Simulation summary

## NaLiZnTe2 (P3m1), Hg substituting for Na, 1 in 9
HSE06 results
remark: doubtful
theoretical max. energy gap near E$_F$: 0.466 eV
total magnetic moment per cell: 1 Bohr magnetons
maximum site-projected spin moment: 0.326 Bohr magnetons